First-principles data

When InGa5P6 (Pmm2) is calculated with HSE06, the E_form is -0.47 eV per atom.
We ran v2-sregTM on a neutral Hf vacancy (site 2 of 3) in Hf3Se2Te4 (P3m1) (36-atom cell) and found that its DOS within ~0.4 eV of EF is 0.315 states/eV per atom.
When a neutral Ag vacancy (site 3 of 4) in Ag9Al2Sn (P4/mmm) (24-atom cell, from the pure elements) is calculated with MACE-MPA-0 (machine-learned potential), the E_f is 0.72 eV.
When Mg4Pd2GaAl(11-20) surface (P-6m2) (10.9 Å thick film) is calculated with BEEF-vdW, the work function is 4.35 eV.
When neutral interstitial selenium in TaW3Se5Te3 (P3m1) (supercell of 48 atoms) is calculated with rVV10 (remark: doubtful: the cells may differ in a second way, such as a distortion that only some of them made, so their differences needn't come from the stated change), the DOS within ~0.4 eV of EF is 0.418 states/eV per atom.
We ran PBEsol on an antimony atom occupying a silicon lattice site in Zr2Si (dizirconium silicide) (I4/mcm) (substitution level 1/8) and found that its DOS within ~0.4 eV of EF is 0.573 states/eV per atom.
We ran r2SCAN on SnGe2Si2 (P1) and found that its directionally averaged hole effective mass (harmonic mean) is 0.117 m_e and its formation energy referenced to the Imm2 phases of Ge3Si2 and Sn3Si2 is 24.55 meV per atom.
When a niobium atom occupying a tantalum lattice site (site 4 of 4) in a sheet of Ta4WSe10 (substitution level 1/8) is calculated with HSE06, the DOS within ~0.4 eV of EF is 0.278 states/eV per atom.
When YAuSi(10-10) surface (P-62m) (18.0 Å thick film) is calculated with HSE06 (remark: doubtful: it includes the strain energy of another functional's geometry), the surface energy per unit area is 1.61 J/m².
When KNaLaNbO5(100) surface (P4/nmm) (8.6 Å thick film) is calculated with r2SCAN, the surface energy per unit area is 0.90 J/m².
When a copper atom occupying a rhodium lattice site in V7Rh (Im-3m) (substitution level 1/4) is calculated with r²SCAN+rVV10+SOC, the energy of substitution is 2.01 eV.
We ran HSE06 on a thin film exposing the (110) face of Ba2AuSb (~12 Å thick, indexed on the ordered crystal's axes) and found that its E_vac − E_CBM is 2.35 eV.
When CrAl2(001) surface (I4_1/amd) (17.3 Å thick film) is calculated with LDA, the work function is 4.51 eV.
We ran r²SCAN+SOC on CaMgY2 (P4/mmm) and found that its DOS within ~0.2 eV of EF is 1.019 states/eV per atom and its avg. Fermi velocity vF is 1.973 10⁵ m/s.
When TiNb5Mo6 (Immm) is calculated with HSE06, the DOS within ~0.4 eV of EF is 0.754 states/eV per atom.
We ran r²SCAN+rVV10 on Ni substituting for Cu in CaCu3Ir4O12 (Im-3) (1 in 6) and found that its DOS within ~0.4 eV of EF is 0.650 states/eV per atom.
We ran r²SCAN+SOC on a neutral strontium-site vacancy in SrPd2Ga (P6_3/mmc) (supercell of 32 atoms) and found that its DOS within ~0.4 eV of EF is 0.419 states/eV per atom.
When a neutral O vacancy in K2NaCoN6O12 (Fm-3) (44-atom cell) is calculated with HSE06, the average displacement of first-nearest-neighbor atoms away from the defect site is -0.153 Å and the maximum host-atom displacement Δr_max is 0.305 Å.
We ran PBEsol+DMFT on a neutral molybdenum-on-titanium antisite defect in TiMoCN (P6_3mc) (supercell of 32 atoms) and found that its largest screened d-shell local moment in the paramagnetic phase is 0.208 Bohr magnetons and its maximum instantaneous local moment of a d shell is 1.732 Bohr magnetons.
When a neutral germanium-site vacancy in Ti6FeGe2 (P-62m) (supercell of 27 atoms) is calculated with HSE06, the DOS within ~0.4 eV of EF is 0.714 states/eV per atom.
When the (11-20) surface of InAl3P3Sb (R3m) (6.1 Å film) is calculated with PBEsol (remark: doubtful: the gap is so narrow that the bands may be crossed or inverted), the calculated Eg (direct) is 0.110 eV.
When YAgAl(11-20) surface (P-6m2) (11.4 Å thick film) is calculated with r2SCAN (remark: doubtful: the cells may differ in a second way, such as a distortion that only some of them made, so their differences needn't come from the stated change), the surface energy per unit area is 1.32 J/m².
We ran r2SCAN on a silicon atom occupying a carbon lattice site (site 2 of 2) in Ti3MoC3 (Cmcm) (substitution level 1/12) and found that its cell length a is 8.778 Å, its b-axis lattice constant is 8.549 Å, its c lattice constant is 4.375 Å, its average bond length at the dopant site (6 nearest neighbors) is 2.329 Å and its relative variation of the volume per atom is 4.195 %.
When ZrTi3V6Ir2 (R3m) is calculated with PET-MAD-S 1.6 (machine-learned potential), the E_form is -0.37 eV per atom.
We ran LDA on a neutral germanium-on-chlorine antisite defect (site 2 of 2) in Li2PbGeCl6 (R3) (supercell of 40 atoms) and found that its calculated largest spacing between adjacent energy levels near the Fermi level is 1.375 eV and its calculated energy separation between the highest filled and lowest empty states is 0.373 eV.
We ran PBEsol on neutral interstitial zinc in La2Pd3Zn6 (P31m) (33-atom supercell, referenced to the pure elements) and found that its E_f is 0.70 eV.
We ran PBEsol on NbCu2(101) surface (I4/mmm) (10.5 Å thick film) and found that its surface energy per unit area is 2.25 J/m².
When a neutral Fe-on-Co antisite (site 2 of 3) in FeCo5Ni12 (Cmmm) (36-atom cell) is calculated with HSE06, the DOS within ~0.4 eV of EF is 0.332 states/eV per atom, the spin polarization around the Fermi energy is -42.60 %, the net spin magnetic moment per cell is 43.46 Bohr magnetons and the largest local magnetic moment (spin contribution) is 3.324 Bohr magnetons.
We ran HSE06 on Pb3CdSSe3(010) surface (Cm) (6.3 Å thick film) and found that its avg. NN distance rNN is 2.660 Å, its z_max − z_min of the slab's atomic positions is 4.466 Å and its shortest interatomic distance is 2.484 Å.
When Pb4Sn3S4Se3 (Cm) is calculated with LDA (remark: doubtful: the k-points may have missed a band edge, or a crossing of bands), the calculated energy separation between the highest filled and lowest empty states is 0.039 eV.
When a neutral barium-site vacancy (site 2 of 2) in Ba3Ti2SnO9 (P-3m1) (30-atom supercell, referenced to the pure elements) is calculated with SevenNet-0 (machine-learned potential), the E_f is 8.32 eV.
We ran HSE06 on Be substituting for Si in Mg2SiO4 (P-3m1) (1 in 6) (remark: doubtful: the run may have ended in a false, metastable or unconverged electronic or spin state) and found that its energy of substitution is 7.38 eV.